Relaxed structures from a DFT study of Co on Al's site in Al7BN8 (Cm)

They can include metastable forms and reference structures, such as a clean host or a free molecule. Learned potentials proposed many of the starting structures, and made any amorphous part.

A periodic cell (41 Al, 6 B, 1 Co and 48 N atoms, charge +2, atomic moments summing to 1.9 μB), relaxed in DD-RSH-CAM with forces of up to 0.26 eV/Å left:
96
Lattice="9.7657 0 0.0055 4.8829 -9.1373 0.0027 -0.0177 0 -10.5579" pbc="T T T"
Al 9.923 -9.129 -10.546
N 12.916 -6.097 -10.536
Al 9.884 -3.058 -10.537
N 8.005 -3.043 -10.536
N 5.441 -7.652 -9.656
Co 7.423 -7.621 -9.651
N 10.423 -7.588 -9.666
Al 12.299 -7.599 -9.66
Al 2.493 -4.614 -9.636
N 10.368 -4.603 -9.625
N 5.492 -4.544 -9.634
Al 7.348 -4.472 -9.6
Al 7.348 -1.552 -9.645
Al 2.444 -1.508 -9.622
N 5.451 -1.541 -9.626
N 10.35 -1.507 -9.624
N 8.158 -7.176 -7.993
Al 9.996 -7.539 -7.873
Al 4.955 -4.581 -7.854
Al 9.788 -1.575 -7.861
Al 4.995 -7.624 -7.807
N 12.845 -7.513 -7.808
N 3.054 -4.718 -7.792
Al 9.841 -4.549 -7.844
N 7.919 -4.327 -7.783
N 7.889 -1.636 -7.796
Al 4.949 -1.503 -7.836
N 2.994 -1.412 -7.731
N 10.398 -9.103 -7.011
Al 12.254 -9.136 -6.979
N 5.559 -6.094 -6.986
N 10.662 -6.046 -6.99
B 12.252 -6.048 -6.959
N 5.694 -3.037 -7.013
B 7.332 -3.006 -6.998
N 10.423 -3.047 -6.982
N 0.857 -0.073 -6.978
Al 7.374 -5.895 -6.929
Al 2.486 -3.127 -6.948
B 2.308 -0.444 -6.757
N 12.76 -6.096 -5.392
N 7.855 -3.039 -5.396
N 2.949 -0.076 -5.424
Al 4.882 -6.093 -5.266
Al 9.904 -6.092 -5.252
Al 5.011 -3.054 -5.252
Al 9.75 -3.057 -5.267
Al 4.875 -0.018 -5.292
N 7.999 -0.007 -5.26
N 8.024 -6.087 -5.241
N 3.133 -3.074 -5.242
Al 0.091 -0.019 -5.214
N 10.354 -7.655 -4.371
Al 12.243 -7.657 -4.371
N 5.49 -7.604 -4.365
Al 7.356 -7.587 -4.395
N 5.5 -4.597 -4.355
Al 7.374 -4.592 -4.358
N 10.379 -4.549 -4.351
N 5.479 -1.502 -4.36
Al 7.359 -1.494 -4.365
Al 2.492 -4.555 -4.348
Al 2.479 -1.629 -4.312
N 10.373 -1.564 -4.342
Al 4.946 -7.637 -2.59
Al 9.841 -7.608 -2.59
Al 9.856 -4.587 -2.58
Al 4.952 -4.549 -2.585
Al 4.96 -1.542 -2.578
Al 9.825 -1.529 -2.573
N 12.798 -7.759 -2.524
N 7.913 -7.487 -2.543
N 7.928 -4.703 -2.516
N 3.04 -4.442 -2.505
N 3.04 -1.671 -2.502
N 7.912 -1.396 -2.522
N 5.719 -6.099 -1.765
B 7.324 -6.093 -1.826
N 10.443 -6.101 -1.729
Al 12.281 -6.104 -1.71
B 2.45 -3.056 -1.712
N 5.542 -3.05 -1.706
N 10.593 -3.053 -1.726
Al 7.375 -3.043 -1.702
N 0.655 -0.01 -1.731
Al 2.483 -0.009 -1.744
N 5.706 -0.003 -1.747
B 7.341 -0.01 -1.745
N 7.912 -5.962 -0.265
N 2.973 -3.048 -0.101
N 7.862 -0.016 -0.136
Al 5.033 -6.053 -0.021
Al 9.847 -6.096 -0.011
Al 4.869 -3.042 0
Al 9.747 -0.051 -0.032
N 3.135 -0.043 -0.014

A periodic cell (41 Al, 6 B, 1 Co and 48 N atoms, charge +2, atomic moments summing to 3.7 μB), relaxed in DD-RSH-CAM with forces of up to 0.26 eV/Å left:
96
Lattice="9.7657 0 0.0055 4.8829 -9.1373 0.0027 -0.0177 0 -10.5579" pbc="T T T"
N 8.016 -3.098 -10.538
Al 9.902 -3.078 -10.526
Al 5.064 -0.012 -10.542
Al 9.888 -6.113 -10.422
Co 7.248 -7.818 -9.656
N 10.542 -7.645 -9.669
Al 12.375 -7.611 -9.666
N 8.142 -6.154 -9.691
Al 7.361 -1.572 -9.651
Al 2.474 -1.538 -9.656
N 5.388 -7.677 -9.64
Al 2.536 -4.611 -9.635
N 5.518 -4.558 -9.641
N 10.446 -4.568 -9.588
N 5.474 -1.567 -9.625
N 10.368 -1.513 -9.634
Al 7.374 -4.448 -9.47
N 8.244 -6.861 -8.349
Al 9.997 -7.491 -7.938
Al 4.961 -4.566 -7.855
Al 9.791 -1.568 -7.87
Al 4.956 -7.61 -7.826
N 12.828 -7.479 -7.773
N 3.076 -4.705 -7.79
Al 9.843 -4.533 -7.833
N 7.891 -1.584 -7.795
Al 4.948 -1.484 -7.847
N 7.911 -4.219 -7.694
N 2.99 -1.413 -7.747
N 10.356 -9.057 -7.028
Al 12.224 -9.101 -6.978
N 5.576 -6.093 -7.009
B 12.256 -6.068 -6.968
N 10.669 -6.036 -6.991
Al 7.39 -5.874 -7.022
Al 2.486 -3.127 -6.955
N 5.686 -3.007 -7.005
B 7.341 -2.968 -6.969
N 10.426 -3.031 -6.966
N 0.85 -0.066 -6.987
B 2.294 -0.456 -6.779
N 12.754 -6.096 -5.385
N 7.851 -3.004 -5.374
N 2.941 -0.089 -5.446
Al 4.873 -6.095 -5.292
N 8.016 -6.115 -5.324
Al 9.902 -6.096 -5.272
Al 4.993 -3.045 -5.259
Al 9.746 -3.046 -5.258
Al 4.87 -0.008 -5.299
N 7.974 -0.004 -5.255
N 3.117 -3.075 -5.239
Al 0.067 -0.027 -5.231
Al 7.337 -7.618 -4.488
Al 12.231 -7.65 -4.368
N 5.478 -7.608 -4.385
N 10.34 -7.644 -4.36
Al 2.473 -4.56 -4.358
N 5.495 -4.6 -4.376
Al 7.367 -4.587 -4.446
N 5.465 -1.495 -4.364
N 10.355 -4.559 -4.343
Al 2.468 -1.629 -4.313
N 10.366 -1.556 -4.337
Al 7.344 -1.486 -4.346
Al 4.918 -7.67 -2.609
Al 9.835 -7.603 -2.577
N 7.875 -7.462 -2.597
N 7.882 -4.782 -2.568
Al 9.837 -4.614 -2.568
Al 4.924 -4.543 -2.609
Al 4.951 -1.545 -2.581
Al 9.82 -1.54 -2.567
N 12.78 -7.752 -2.524
N 3.017 -4.457 -2.514
N 3.033 -1.671 -2.511
N 7.905 -1.426 -2.513
B 7.205 -6.12 -2.241
N 5.755 -6.113 -1.811
N 5.698 -0.011 -1.753
N 10.373 -6.107 -1.651
Al 12.241 -6.108 -1.688
B 2.45 -3.078 -1.71
N 5.535 -3.066 -1.724
Al 7.361 -3.081 -1.698
N 10.578 -3.07 -1.729
N 0.657 -0.014 -1.731
Al 2.484 -0.021 -1.729
B 7.33 -0.031 -1.724
N 7.871 -0.052 -0.16
N 2.998 -3.065 -0.129
Al 5.054 -6.088 -0.003
N 12.958 -6.088 0.001
Al 4.89 -3.057 -0.004
N 3.185 -0.064 -0.014
Al 9.737 -0.061 -0.03

A periodic cell (41 Al, 6 B, 1 Co and 48 N atoms, charge -4, atomic moments summing to 2.3 μB), relaxed in DD-RSH-CAM with forces of up to 0.10 eV/Å left:
96
Lattice="9.7657 0 0.0055 4.8829 -9.1373 0.0027 -0.0177 0 -10.5579" pbc="T T T"
Al 9.888 -9.129 -10.517
Al 5.04 -6.102 -10.531
N 12.91 -6.075 -10.542
N 8.003 -3.086 -10.514
Al 9.878 -3.068 -10.513
Al 4.871 -3.04 -10.546
Al 9.667 -6.122 -10.444
N 5.323 -7.663 -9.647
N 10.484 -7.634 -9.644
Al 12.343 -7.592 -9.633
Al 7.394 -4.712 -9.572
Al 2.508 -4.601 -9.64
N 10.426 -4.576 -9.645
N 5.47 -4.529 -9.645
N 5.503 -1.555 -9.628
Al 7.376 -1.585 -9.64
N 10.376 -1.511 -9.633
Al 2.498 -1.438 -9.644
Co 7.444 -7.355 -9.464
Al 5.016 -7.61 -7.857
Al 9.703 -7.516 -7.912
Al 9.703 -4.704 -7.908
Al 5.001 -4.582 -7.854
Al 9.821 -1.575 -7.852
Al 4.928 -1.475 -7.855
N 3.078 -4.72 -7.79
N 7.909 -1.562 -7.8
N 3.021 -1.491 -7.79
N 12.842 -7.466 -7.748
N 7.837 -4.203 -7.716
N 7.884 -7.991 -7.567
Al 7.464 -6.123 -7.24
N 10.404 -9.095 -6.999
Al 12.236 -9.084 -6.977
N 5.573 -6.089 -6.98
N 10.694 -6.103 -6.971
B 12.251 -6.116 -6.998
Al 2.466 -3.113 -6.994
N 10.392 -3.116 -7.011
N 5.666 -2.992 -6.996
B 7.317 -2.978 -7.001
N 0.79 -0.064 -6.982
B 2.443 -0.068 -6.952
N 7.853 -2.991 -5.382
Al 9.745 -9.129 -5.289
Al 4.913 -6.095 -5.287
N 8.022 -6.083 -5.339
Al 9.895 -6.1 -5.285
N 12.793 -6.099 -5.34
Al 9.748 -3.07 -5.296
Al 4.986 -3.032 -5.261
N 2.971 -0.081 -5.314
Al 0.112 -0.022 -5.252
N 12.882 -9.131 -5.232
N 3.109 -3.07 -5.249
Al 7.383 -4.592 -4.455
N 5.509 -7.606 -4.37
Al 7.398 -7.585 -4.432
Al 2.495 -4.56 -4.355
N 5.498 -4.577 -4.372
N 10.385 -4.557 -4.351
N 10.385 -7.638 -4.349
Al 12.264 -7.638 -4.344
Al 2.476 -1.593 -4.329
N 10.359 -1.575 -4.342
N 5.482 -1.493 -4.343
Al 7.364 -1.483 -4.347
Al 4.973 -7.624 -2.588
Al 9.836 -7.594 -2.566
N 7.93 -7.502 -2.599
Al 4.958 -4.554 -2.591
N 7.923 -4.637 -2.637
Al 9.831 -4.602 -2.569
Al 4.948 -1.53 -2.561
Al 9.841 -1.522 -2.561
N 12.819 -7.746 -2.508
N 3.043 -4.445 -2.516
N 3.03 -1.675 -2.506
N 7.925 -1.402 -2.508
N 5.695 -6.08 -1.781
B 7.36 -6.041 -1.782
Al 7.404 -9.098 -1.671
N 10.428 -6.098 -1.689
Al 12.257 -6.096 -1.676
Al 7.395 -3.076 -1.684
N 10.59 -3.053 -1.725
B 2.466 -3.035 -1.696
N 5.549 -3.047 -1.715
N 0.675 -0.003 -1.732
N 5.725 -0.005 -1.739
B 7.349 -0.025 -1.696
N 7.885 -5.958 -0.407
N 7.884 -0.044 -0.158
N 2.995 -3.039 -0.135
Al 0.019 -0.012 -0.002
N 3.195 -0.031 -0.01

A periodic cell (41 Al, 6 B, 1 Co and 48 N atoms, charge -3, atomic moments summing to 2.8 μB), relaxed in DD-RSH-CAM with forces of up to 0.16 eV/Å left:
96
Lattice="9.7657 0 0.0055 4.8829 -9.1373 0.0027 -0.0177 0 -10.5579" pbc="T T T"
Al -0.009 -0.001 -10.555
Al 5.029 -6.105 -10.531
Al 9.696 -6.099 -10.509
N 12.894 -6.083 -10.537
Al 4.88 -3.056 -10.543
N 8.006 -3.075 -10.514
Al 9.878 -3.059 -10.52
Al 5 -0.003 -10.524
N 5.349 -7.652 -9.641
N 10.407 -7.609 -9.633
Al 12.294 -7.586 -9.629
Al 7.419 -4.68 -9.586
Al 2.495 -4.606 -9.637
N 10.399 -4.581 -9.639
N 5.496 -4.549 -9.64
N 5.499 -1.558 -9.626
Al 7.374 -1.578 -9.632
Al 2.494 -1.472 -9.648
N 10.372 -1.509 -9.635
Co 7.448 -7.502 -9.541
Al 4.995 -7.606 -7.861
Al 9.74 -7.563 -7.867
Al 4.998 -4.578 -7.856
Al 9.724 -4.649 -7.884
Al 4.931 -1.487 -7.851
N 12.819 -7.47 -7.759
N 3.065 -4.715 -7.792
N 7.914 -1.575 -7.792
Al 9.828 -1.556 -7.85
N 3.027 -1.476 -7.795
N 7.847 -4.22 -7.708
N 7.906 -7.952 -7.586
Al 7.465 -6.115 -7.184
N 10.415 -9.11 -6.991
Al 12.247 -9.097 -6.972
N 5.578 -6.091 -6.999
N 10.661 -6.096 -6.982
B 12.243 -6.108 -6.997
Al 2.475 -3.096 -6.992
N 10.399 -3.094 -7.007
N 5.676 -2.998 -6.996
B 7.323 -2.978 -6.988
N 0.802 -0.043 -6.987
B 2.453 -0.046 -6.952
N 12.781 -6.096 -5.367
N 7.854 -2.992 -5.377
Al 9.751 -9.134 -5.28
Al 4.913 -6.093 -5.299
N 8.023 -6.081 -5.321
Al 9.893 -6.094 -5.274
N 3.117 -3.062 -5.252
Al 9.751 -3.057 -5.291
Al 4.992 -3.031 -5.26
N 2.974 -0.066 -5.331
Al 0.119 -0.013 -5.254
N 12.889 -9.13 -5.233
N 5.505 -7.597 -4.369
Al 7.392 -7.581 -4.421
N 10.386 -7.636 -4.352
Al 12.265 -7.639 -4.352
Al 2.497 -4.552 -4.365
N 5.497 -4.581 -4.375
Al 7.381 -4.59 -4.438
N 10.386 -4.55 -4.355
Al 2.478 -1.588 -4.34
N 10.362 -1.564 -4.342
N 5.484 -1.494 -4.338
Al 7.366 -1.48 -4.343
Al 4.972 -7.624 -2.586
Al 9.836 -7.599 -2.573
N 7.928 -7.506 -2.585
Al 4.963 -4.556 -2.591
N 7.924 -4.65 -2.615
Al 9.834 -4.592 -2.578
Al 4.948 -1.534 -2.56
Al 9.839 -1.518 -2.563
N 12.817 -7.744 -2.51
N 3.046 -4.449 -2.523
N 3.03 -1.679 -2.513
N 7.922 -1.397 -2.503
N 5.699 -6.083 -1.772
B 7.361 -6.059 -1.774
Al 7.394 -9.121 -1.686
N 10.434 -6.095 -1.706
Al 12.265 -6.094 -1.686
Al 7.393 -3.071 -1.684
N 10.594 -3.051 -1.727
B 2.468 -3.044 -1.706
N 5.549 -3.049 -1.713
N 0.667 -0.003 -1.727
N 5.72 -0.002 -1.735
B 7.345 -0.017 -1.7
N 7.894 -5.986 -0.372
N 2.995 -3.058 -0.133
N 7.866 -0.025 -0.141
N 3.182 -0.057 -0.018

A periodic cell (41 Al, 6 B, 1 Co and 48 N atoms, charge +1, atomic moments summing to 3 μB), relaxed in DD-RSH-CAM with forces of up to 0.18 eV/Å left:
96
Lattice="9.7657 0 0.0055 4.8829 -9.1373 0.0027 -0.0177 0 -10.5579" pbc="T T T"
N 12.913 -6.106 -10.529
Al 9.893 -3.05 -10.534
N 8.015 -3.045 -10.54
N 3.129 -0.012 -10.541
Al 5.022 -0.007 -10.544
N 5.433 -7.627 -9.63
Co 7.473 -7.586 -9.601
N 10.347 -7.586 -9.631
Al 12.246 -7.589 -9.641
Al 2.493 -4.607 -9.64
N 10.372 -4.601 -9.637
N 5.491 -4.533 -9.637
Al 7.368 -4.515 -9.636
Al 7.366 -1.566 -9.638
Al 2.481 -1.496 -9.634
N 5.485 -1.546 -9.635
N 10.37 -1.497 -9.631
Al 4.952 -4.582 -7.855
Al 9.84 -4.561 -7.855
Al 4.952 -1.515 -7.855
Al 9.829 -1.547 -7.85
N 7.899 -7.781 -7.75
Al 4.955 -7.613 -7.788
Al 9.859 -7.631 -7.837
N 12.807 -7.501 -7.801
N 3.033 -4.709 -7.794
N 7.922 -4.457 -7.804
N 7.911 -1.667 -7.792
N 3.032 -1.399 -7.788
N 5.542 -6.09 -6.988
Al 7.376 -6.079 -6.966
N 10.591 -6.094 -7.011
B 12.225 -6.079 -6.988
Al 2.493 -3.054 -6.974
N 10.422 -3.053 -6.991
N 5.707 -3.048 -7.016
B 7.33 -3.04 -6.992
N 0.819 -0.015 -7.006
B 2.446 -0.037 -6.976
N 5.538 -0.006 -6.989
Al 7.377 -0.019 -6.975
N 12.745 -6.096 -5.408
N 7.86 -3.048 -5.413
N 2.975 -0.015 -5.4
Al 4.877 -6.088 -5.269
N 8.022 -6.098 -5.255
N 3.137 -3.051 -5.255
Al 9.758 -3.051 -5.276
Al 5.014 -3.048 -5.257
Al 4.875 -0.007 -5.27
N 8.019 -0.007 -5.257
Al 9.9 -6.095 -5.249
Al 0.128 -0.011 -5.245
Al 12.258 -7.655 -4.371
N 5.496 -7.592 -4.36
Al 7.377 -7.588 -4.37
N 10.379 -7.644 -4.356
N 5.5 -4.593 -4.361
Al 7.38 -4.602 -4.373
Al 2.495 -4.538 -4.369
N 10.382 -4.546 -4.356
Al 2.495 -1.568 -4.361
N 10.38 -1.557 -4.352
N 5.497 -1.503 -4.355
Al 7.376 -1.495 -4.367
Al 4.956 -7.631 -2.585
Al 9.846 -7.604 -2.581
Al 9.849 -4.579 -2.581
Al 4.957 -4.545 -2.593
Al 4.962 -1.539 -2.58
Al 9.846 -1.515 -2.581
N 12.803 -7.753 -2.517
N 7.925 -7.48 -2.521
N 7.927 -4.701 -2.528
N 3.041 -4.443 -2.518
N 3.041 -1.656 -2.512
N 7.927 -1.391 -2.517
N 5.713 -6.086 -1.757
B 7.341 -6.086 -1.76
Al 7.383 -9.136 -1.71
N 10.434 -6.093 -1.714
Al 12.275 -6.098 -1.706
B 2.459 -3.048 -1.72
N 5.549 -3.047 -1.712
Al 7.386 -3.047 -1.707
N 10.599 -3.044 -1.73
N 0.664 0.001 -1.717
N 5.719 0.001 -1.74
B 7.345 -0.002 -1.743
N 7.849 -6.072 -0.169
N 2.983 -3.05 -0.12
N 7.865 -0.002 -0.113
Al 9.782 -6.083 -0.008
Al 5.042 -6.035 -0.02
Al 4.881 -3.035 -0.002
Al 9.75 -0.047 -0.021

A periodic cell (41 Al, 6 B, 1 Co and 48 N atoms, charge +1, atomic moments summing to 4.5 μB), relaxed in DD-RSH-CAM with forces of up to 0.22 eV/Å left:
96
Lattice="9.7657 0 0.0055 4.8829 -9.1373 0.0027 -0.0177 0 -10.5579" pbc="T T T"
N 12.904 -6.096 -10.531
N 8.009 -3.054 -10.532
Al 9.888 -3.052 -10.535
N 3.13 0.001 -10.535
Al 5.046 0 -10.54
N 5.505 -7.641 -9.637
Co 7.383 -7.642 -9.631
N 10.375 -7.589 -9.632
Al 12.262 -7.583 -9.64
Al 2.491 -4.605 -9.643
N 10.374 -4.597 -9.632
N 5.487 -4.542 -9.634
Al 7.358 -4.512 -9.618
Al 7.368 -1.563 -9.64
Al 2.469 -1.507 -9.626
N 5.482 -1.547 -9.635
N 10.364 -1.5 -9.63
Al 4.948 -4.581 -7.852
Al 9.839 -4.559 -7.851
Al 4.952 -1.513 -7.853
N 7.924 -7.756 -7.776
Al 4.952 -7.609 -7.825
Al 9.875 -7.623 -7.849
N 12.808 -7.493 -7.798
N 3.034 -4.704 -7.797
N 7.92 -4.441 -7.796
N 7.91 -1.661 -7.793
Al 9.825 -1.547 -7.849
N 3.027 -1.396 -7.793
N 5.543 -6.093 -6.993
Al 7.373 -6.062 -6.97
N 10.596 -6.091 -7.011
B 12.225 -6.083 -6.988
Al 2.494 -3.056 -6.973
N 10.424 -3.051 -6.99
N 5.706 -3.046 -7.014
B 7.331 -3.035 -6.987
N 0.823 -0.013 -7.015
B 2.439 -0.047 -6.983
N 5.543 -0.002 -6.996
Al 7.382 -0.008 -6.976
N 12.743 -6.093 -5.403
N 7.858 -3.047 -5.403
N 2.976 -0.008 -5.414
Al 4.874 -6.092 -5.275
N 8.021 -6.096 -5.26
Al 9.9 -6.093 -5.253
Al 9.758 -3.05 -5.275
N 3.136 -3.05 -5.254
Al 5.013 -3.048 -5.256
Al 0.126 -0.008 -5.254
Al 4.879 -0.004 -5.279
N 8.017 -0.004 -5.255
Al 12.257 -7.652 -4.368
N 5.495 -7.593 -4.361
Al 7.372 -7.584 -4.38
N 10.375 -7.643 -4.357
N 5.497 -4.597 -4.359
Al 7.376 -4.605 -4.369
Al 2.492 -4.537 -4.366
N 10.376 -4.546 -4.353
Al 2.492 -1.566 -4.367
N 10.379 -1.553 -4.353
N 5.493 -1.5 -4.357
Al 7.373 -1.491 -4.365
Al 4.953 -7.633 -2.586
Al 9.847 -7.603 -2.58
Al 4.958 -4.553 -2.585
Al 9.848 -4.585 -2.576
Al 4.962 -1.539 -2.581
Al 9.841 -1.518 -2.578
N 12.804 -7.752 -2.516
N 7.92 -7.483 -2.524
N 7.924 -4.712 -2.514
N 3.04 -4.439 -2.516
N 3.041 -1.651 -2.512
N 7.923 -1.394 -2.515
B 7.333 -6.101 -1.767
Al 7.377 -9.134 -1.726
N 5.716 -6.096 -1.746
N 10.435 -6.096 -1.711
Al 12.276 -6.096 -1.702
B 2.456 -3.046 -1.719
N 5.549 -3.048 -1.714
Al 7.385 -3.049 -1.699
N 10.598 -3.048 -1.731
N 0.664 -0.002 -1.719
N 5.714 -0.001 -1.739
B 7.347 -0.002 -1.732
N 7.876 -6.083 -0.142
N 2.985 -3.04 -0.12
N 7.868 -0.003 -0.118
Al 5.027 -6.068 0.002
Al 9.803 -6.091 0.004
Al 4.883 -3.042 -0.003
Al 9.76 -0.026 -0.012

A periodic cell (42 Al, 6 B and 48 N atoms), relaxed in DD-RSH-CAM with forces of up to 0.13 eV/Å left:
96
Lattice="9.7657 0 0.0055 4.8829 -9.1373 0.0027 -0.0177 0 -10.5579" pbc="T T T"
N 8.013 -9.134 -10.541
Al 9.89 -9.135 -10.54
Al 5.008 -6.087 -10.542
N 12.895 -6.088 -10.539
N 8.012 -3.041 -10.539
Al 9.89 -3.04 -10.539
Al 2.488 -4.6 -9.656
Al 2.489 -1.486 -9.655
N 5.489 -7.635 -9.642
Al 7.37 -7.649 -9.65
N 10.373 -7.587 -9.638
Al 12.254 -7.575 -9.649
N 10.374 -4.588 -9.64
N 5.49 -4.538 -9.642
Al 7.372 -4.53 -9.648
Al 7.371 -1.554 -9.649
N 5.49 -1.545 -9.642
N 10.374 -1.492 -9.639
Al 4.953 -7.598 -7.863
Al 9.836 -7.623 -7.86
Al 4.955 -4.578 -7.864
Al 9.836 -4.554 -7.861
Al 4.954 -1.507 -7.863
Al 9.836 -1.532 -7.861
N 7.914 -7.75 -7.797
N 12.799 -7.477 -7.798
N 3.035 -4.696 -7.807
N 7.918 -4.438 -7.8
N 7.917 -1.646 -7.802
N 3.035 -1.393 -7.807
N 5.707 -9.133 -7.021
B 7.336 -9.126 -7.01
N 10.424 -9.133 -6.997
Al 12.262 -9.132 -6.982
N 5.542 -6.088 -6.999
Al 7.381 -6.089 -6.988
N 10.588 -6.088 -7.018
B 12.222 -6.092 -7.003
Al 2.498 -3.044 -6.989
N 5.709 -3.042 -7.02
B 7.333 -3.04 -6.998
N 10.425 -3.042 -6.998
N 7.862 -9.133 -5.404
N 12.746 -6.089 -5.407
N 7.861 -3.042 -5.408
Al 5.017 -9.135 -5.263
Al 9.76 -9.133 -5.282
N 12.904 -9.131 -5.259
Al 4.878 -6.089 -5.285
N 8.02 -6.088 -5.264
Al 9.898 -6.088 -5.26
N 3.139 -3.044 -5.266
Al 5.016 -3.042 -5.262
Al 9.761 -3.041 -5.284
N 5.498 -7.586 -4.364
Al 7.379 -7.575 -4.372
N 10.381 -7.636 -4.361
Al 12.262 -7.644 -4.368
N 5.498 -4.59 -4.365
Al 7.378 -4.601 -4.373
Al 2.497 -4.532 -4.376
N 10.381 -4.537 -4.363
Al 2.496 -1.555 -4.376
N 5.499 -1.493 -4.364
Al 7.379 -1.482 -4.373
N 10.38 -1.545 -4.36
Al 4.963 -7.623 -2.585
Al 9.848 -7.598 -2.582
Al 4.963 -4.552 -2.585
Al 9.848 -4.577 -2.583
Al 4.963 -1.53 -2.585
Al 9.846 -1.506 -2.581
N 12.81 -7.74 -2.522
N 7.926 -7.475 -2.523
N 7.926 -4.698 -2.524
N 3.045 -4.437 -2.528
N 3.044 -1.645 -2.529
N 7.927 -1.391 -2.523
N 5.552 -9.133 -1.72
Al 7.391 -9.132 -1.707
N 10.601 -9.133 -1.739
N 5.715 -6.087 -1.742
B 7.351 -6.089 -1.73
N 10.437 -6.087 -1.72
Al 12.274 -6.089 -1.704
B 2.461 -3.043 -1.724
N 5.551 -3.041 -1.721
Al 7.39 -3.044 -1.705
N 10.601 -3.041 -1.74
B 7.345 -0.003 -1.725
N 12.752 -9.135 -0.128
N 7.878 -6.09 -0.122
N 2.988 -3.042 -0.139
Al 4.886 -9.133 -0.005
Al 9.776 -6.087 -0.003
Al 4.887 -3.043 -0.005

A periodic cell (41 Al, 6 B, 1 Co and 48 N atoms, charge -3, atomic moments summing to 2.6 μB), relaxed in HSE06 with forces of up to 0.14 eV/Å left:
96
Lattice="9.7657 0 0.0055 4.8829 -9.1373 0.0027 -0.0177 0 -10.5579" pbc="T T T"
Al -0.001 -0.003 -10.556
Al 9.878 -9.135 -10.522
Al 5.037 -6.111 -10.527
Al 9.695 -6.105 -10.506
N 12.896 -6.078 -10.539
Al 4.874 -3.052 -10.545
N 8.001 -3.07 -10.516
Al 9.876 -3.061 -10.521
N 5.336 -7.655 -9.641
N 10.421 -7.609 -9.635
Al 12.309 -7.586 -9.629
Al 7.407 -4.665 -9.603
Al 2.494 -4.605 -9.638
N 10.394 -4.586 -9.637
N 5.495 -4.544 -9.642
N 5.498 -1.556 -9.631
Al 7.375 -1.57 -9.64
Al 2.494 -1.455 -9.646
N 10.372 -1.511 -9.636
Co 7.472 -7.442 -9.507
Al 5.003 -7.611 -7.866
Al 9.745 -7.567 -7.873
Al 4.991 -4.585 -7.858
Al 9.741 -4.647 -7.88
Al 9.832 -1.558 -7.854
Al 4.934 -1.493 -7.857
N 12.821 -7.469 -7.756
N 3.063 -4.718 -7.792
N 7.916 -1.59 -7.799
N 3.028 -1.468 -7.794
N 7.85 -4.252 -7.726
N 7.909 -7.933 -7.572
Al 7.455 -6.127 -7.174
N 10.415 -9.115 -6.997
Al 12.251 -9.103 -6.976
N 5.578 -6.093 -6.996
N 10.658 -6.098 -6.985
B 12.243 -6.109 -6.996
Al 2.48 -3.092 -6.993
N 10.401 -3.097 -7.007
N 5.676 -3.012 -7.004
B 7.325 -3 -7.002
N 0.803 -0.043 -6.992
B 2.454 -0.036 -6.951
N 12.778 -6.097 -5.365
N 7.853 -3.006 -5.386
Al 9.748 -9.135 -5.285
Al 4.908 -6.097 -5.297
N 8.016 -6.081 -5.32
Al 9.889 -6.099 -5.277
N 3.117 -3.064 -5.252
Al 9.75 -3.064 -5.29
Al 4.995 -3.037 -5.261
N 2.97 -0.063 -5.329
Al 0.12 -0.015 -5.256
N 12.889 -9.134 -5.237
N 5.504 -7.599 -4.369
Al 7.392 -7.581 -4.413
N 10.383 -7.64 -4.356
Al 12.265 -7.641 -4.351
Al 2.498 -4.555 -4.361
N 5.493 -4.586 -4.371
Al 7.378 -4.593 -4.433
N 10.385 -4.555 -4.356
Al 2.479 -1.588 -4.337
N 10.36 -1.57 -4.346
N 5.484 -1.495 -4.345
Al 7.368 -1.485 -4.348
Al 4.972 -7.625 -2.584
Al 9.836 -7.601 -2.574
N 7.928 -7.495 -2.578
N 7.922 -4.651 -2.61
Al 4.961 -4.559 -2.586
Al 9.833 -4.593 -2.575
Al 4.947 -1.533 -2.562
Al 9.839 -1.521 -2.563
N 12.817 -7.744 -2.513
N 3.043 -4.446 -2.52
N 3.029 -1.677 -2.509
N 7.92 -1.395 -2.506
N 5.699 -6.085 -1.765
B 7.359 -6.051 -1.76
Al 7.396 -9.111 -1.679
N 10.43 -6.098 -1.703
Al 12.265 -6.095 -1.685
Al 7.394 -3.067 -1.688
N 10.591 -3.054 -1.728
B 2.466 -3.042 -1.704
N 5.549 -3.048 -1.714
N 0.668 -0.005 -1.73
N 5.72 -0.002 -1.739
B 7.345 -0.016 -1.703
N 7.89 -5.96 -0.355
N 2.99 -3.051 -0.129
N 7.87 -0.023 -0.146
N 3.178 -0.038 -0.011
